First-principles data

HSE06 gives a B-site vacancy next to a C atom occupying a B lattice site in boron nitride [#216] (charge +1, spin 3/2, about Cs symmetry, nucleus: B with 4 N at 1.53 to 1.57 Å, 3.08 Å from the atom with the most spin, mean of 2 alike) (remark: the sign means little, as η is near 1) a quadrupole coupling eQVzz/h of ¹¹B of 0.23 MHz and a field-gradient asymmetry η of 0.91.